Calculated properties

[HSE06 band edges on the r2SCAN+rVV10 line-up] a shorted capacitor of polar (Pca21) Hf0.5Zr0.5O2 (001) between Ir(001) electrodes, 8 cation planes thick, ordered alloy, fcc Ir strained to fit the film, abrupt single-domain model, polarization counted from cubic fluorite (remark: this method missed its lab check; the electrode is strained by up to 7.4%; an electrode reconstructed): n-type SBH (polarization away from the interface) = 2.71 eV, n-type Schottky barrier with polarisation pointing towards the interface = 3.19 eV, hole SBH at the interface on the tail side of the polarization vector = 3.05 eV, p-type SBH (polarization into the interface) = 2.57 eV
[PBEsol with a finer k-mesh on r2SCAN+rVV10 geometries] Mo/o-Hf0.5Zr0.5O2/Mo stack in short circuit ((001)-oriented Pca2_1 film, (110)-oriented metal), 8 cation planes thick, ordered alloy, bcc Mo strained to fit the film, abrupt single-domain model, polarization counted from cubic fluorite, with 1 O added for each outermost cation at its top interface, polarized away from the top interface (remark: the same calculation in HSE06 missed its lab check): n-type SBH (polarization away from the interface) = 1.61 eV, n-type Schottky barrier with polarisation pointing towards the interface = 1.18 eV, hole SBH at the interface on the tail side of the polarization vector = 2.41 eV, p-type SBH (polarization into the interface) = 2.84 eV
[HSE06 band edges on the r2SCAN+rVV10 line-up] wurtzite Al0.67Sc0.33N(0001) film sandwiched between two Al(111) electrodes under short-circuit boundary conditions, MFM stack with abrupt interfaces, single-domain FE of 6 cation layers, lower-fraction cation in ordered zigzag chains, FCC aluminum strained to the FE lattice (remark: this method missed its lab check; the film is so thin that its interfaces distort its middle; an electrode reconstructed): n-type SBH (polarization away from the interface) = 1.26 eV, n-type Schottky barrier with polarisation pointing towards the interface = 1.46 eV, hole SBH at the interface on the tail side of the polarization vector = 2.92 eV, p-type SBH (polarization into the interface) = 2.71 eV
[spin-polarized r2SCAN+rVV10 on geometries relaxed without spin] a shorted capacitor of tetragonal (P4mm) BaTiO3 (001) between SrO-ended SrMoO3(001) electrodes, 17 cation planes thick, ending in TiO2, cubic perovskite SrMoO3 strained to fit the film, abrupt single-domain model (remark: the same calculation in HSE06 missed its lab check; carriers spilled into the film in r2SCAN+rVV10, so barriers and fields reflect a pinned band edge, not the interface): n-type SBH (polarization away from the interface) = 0.14 eV, n-type Schottky barrier with polarisation pointing towards the interface = -0.28 eV, hole SBH at the interface on the tail side of the polarization vector = 2.07 eV, p-type SBH (polarization into the interface) = 2.49 eV
[r2SCAN+rVV10] shorted MIM structure with titanium-terminated TiN(111) plates and a (100)-oriented P42/nmc Hf0.5Zr0.5O2 dielectric, 8 cation planes thick, ordered alloy, clamped to the polar phase's lattice, pseudocubic indices, fourfold axis in the plane along the polar phase's long axis, rock-salt TiN strained to fit the film, abrupt single-domain model (remark: the same calculation in HSE06 missed its lab check): n-type Schottky barrier height Φ_Bn (mean of the two interfaces) = 0.61 eV, E_F − E_VBM (mean of both interfaces) = 4.24 eV
[PBEsol on r2SCAN+rVV10 geometries] W/o-Hf0.5Zr0.5O2/W stack in short circuit ((001)-oriented Pca2_1 film, (110)-oriented metal), 8 cation planes thick, ordered alloy, bcc W strained to fit the film, abrupt single-domain model, polarization counted from cubic fluorite, with Ti in place of all the outermost cations at its top interface, polarized toward the top interface (remark: the same calculation in HSE06 missed its lab check): n-type SBH (polarization away from the interface) = 1.44 eV, n-type Schottky barrier with polarisation pointing towards the interface = 1.67 eV, hole SBH at the interface on the tail side of the polarization vector = 2.62 eV, p-type SBH (polarization into the interface) = 2.38 eV
[PBEsol with a finer k-mesh on r2SCAN+rVV10 geometries] BaTiO3(001) slab in the tetragonal P4mm phase between two O-terminated RuO2(110) contacts held at equal potential, 11 cation planes thick, ending in BaO, rutile RuO2 strained to fit the film, single domain (remark: the same calculation in HSE06 missed its lab check; an interface reacted; sensitive to spin): n-type SBH (polarization away from the interface) = 0.59 eV, n-type Schottky barrier with polarisation pointing towards the interface = 0.52 eV, hole SBH at the interface on the tail side of the polarization vector = 1.21 eV, p-type SBH (polarization into the interface) = 1.28 eV
[LDA on r2SCAN+rVV10 geometries] a shorted capacitor of polar (Pca21) HfO2 (001) between O-ended RuO2(100) electrodes, 8 cation planes thick, rutile RuO2 strained to fit the film, abrupt single-domain model, polarization counted from cubic fluorite (remark: the same calculation in HSE06 missed its lab check; an electrode reconstructed; sensitive to spin): n-type SBH (polarization away from the interface) = 3.47 eV, n-type Schottky barrier with polarisation pointing towards the interface = 1.93 eV, hole SBH at the interface on the tail side of the polarization vector = 0.79 eV, p-type SBH (polarization into the interface) = 2.33 eV
[LDA on r2SCAN+rVV10 geometries] (0001)-oriented wurtzite AlN between short-circuited titanium-terminated TiN(111) electrodes, film: 10 cation layers, single domain, electrodes: cubic (B1) TiN strained to film, interfaces: abrupt (remark: the same calculation in HSE06 missed its lab check; sensitive to spin): n-type SBH (polarization away from the interface) = 1.92 eV, n-type Schottky barrier with polarisation pointing towards the interface = 2.21 eV, hole SBH at the interface on the tail side of the polarization vector = 2.41 eV, p-type SBH (polarization into the interface) = 2.12 eV
[PBEsol on r2SCAN+rVV10 geometries] short-circuited SrRuO3/BaTiO3/SrRuO3 (001) capacitor with a tetragonal P4mm film and SrO-terminated electrodes, TiO2-terminated film of 21 cation planes, cubic perovskite SrRuO3 electrodes coherently strained to the film, sharp interfaces, monodomain (remark: the same calculation in HSE06 missed its lab check; a band edge may be pinned at the Fermi level): n-type SBH (polarization away from the interface) = 0.89 eV, n-type Schottky barrier with polarisation pointing towards the interface = 0.12 eV, hole SBH at the interface on the tail side of the polarization vector = 0.92 eV, p-type SBH (polarization into the interface) = 1.69 eV
[LDA on r2SCAN+rVV10 geometries] wurtzite Al0.67Sc0.33N(0001) film sandwiched between two Pt(111) electrodes under short-circuit boundary conditions, 8 cation planes thick, ordered alloy with zigzag chains of the rarer cation, at -1% biaxial strain, fcc Pt strained to fit the film, abrupt single-domain model (remark: the same calculation in HSE06 missed its lab check): n-type SBH (polarization away from the interface) = 1.63 eV, n-type Schottky barrier with polarisation pointing towards the interface = 1.96 eV, hole SBH at the interface on the tail side of the polarization vector = 1.28 eV, p-type SBH (polarization into the interface) = 0.96 eV
[LDA on r2SCAN+rVV10 geometries] wurtzite Al0.67Sc0.33N(0001) film sandwiched between two Mo(110) electrodes under short-circuit boundary conditions, 8 cation planes thick, ordered alloy with zigzag chains of the rarer cation, bcc Mo strained to fit the film, abrupt single-domain model, with 2/3 N added for each outermost cation at its top interface, polarized toward the top interface (remark: the same calculation in HSE06 missed its lab check): n-type SBH (polarization away from the interface) = 0.79 eV, n-type Schottky barrier with polarisation pointing towards the interface = 1.31 eV, hole SBH at the interface on the tail side of the polarization vector = 2.03 eV, p-type SBH (polarization into the interface) = 1.51 eV